Calculated properties

- beta-Si3N4, substitutional carbon impurity at the silicon site paired with a substitutional hafnium impurity at the silicon site, charge -3, spin 1/2, about C1 symmetry, nucleus: N with 1 C at 1.38 Å, 1 Si at 1.70 Å and 1 Hf at 2.03 Å, 1.38 Å from the atom with the most spin: PBEsol on HSE06 geometries isotropic hyperfine parameter A_iso of ¹⁴N -2.42 MHz, dipolar hyperfine coupling T of ¹⁴N (A∥ = A_iso + 2T) 5.07 MHz, ¹⁴N nuclear quadrupole coupling constant 1.93 MHz, ∫(ρ↑ − ρ↓) dV over the atom's Voronoi cell 0.131 electrons
- the gas-phase protolysis Ru(C2H5)Cp(CO)2 + PH3 → Ru(PH2)Cp(CO)2 + C2H6: ωB97X-D3(BJ) activation entropy ΔS‡ at 298 K and 1 bar for the singlet pathway from isolated reactants -145.8 J/(mol K), ΔE_ZPE (singlet TS minus separated reactants) -3.3 kJ/mol
- perfect bulk crystal of RuAl with the CsCl-type structure, stretched perpendicular to the (111) plane at 0 K, zero lateral and shear strain, smallest unit cell, which cannot slip, positive values tensile: RPBE normal component of stress at 18% extension 27.3 GPa, normal component of stress at 21% extension 27.9 GPa, normal component of stress at 24% extension 27.9 GPa, normal component of stress at 27% extension 28.1 GPa, normal component of stress at 30% extension 28.2 GPa, normal component of stress at 33% extension 28.2 GPa
- amorphous InGaZnO4 of low density (4.75 g/cm³), O atom (neighbours In at 2.06 Å (which has 4 O), In at 2.16 Å (5 O), Zn at 2.16 Å (4 O), In at 2.34 Å (6 O); 2.42 Å from the defect) at an O vacancy (charge +2; the missing O was bonded to 2 In and 2 Zn; nearest metals Zn at 1.9 Å, Zn at 2.3 Å, In at 2.3 Å, In at 3.0 Å and Zn at 3.3 Å), 1 eV broadening, energy scale calibrated to ZnO's measured peak: r²SCAN with a full core hole (remark: such values missed their lab check; a learned potential made the glass; the structure isn't a minimum in HSE06; includes a lasting rearrangement of the glass) O K-edge onset energy (σ = 0.25 Mb) 531.26 eV, O K-edge XAS intensity-weighted average energy (IWAE, 528–548 eV) 538.10 eV, oxygen K-edge absorption peak energy (1st of 2 peaks) 532.9 eV, O K-edge XAS peak position (peak 2 of 2) 538.3 eV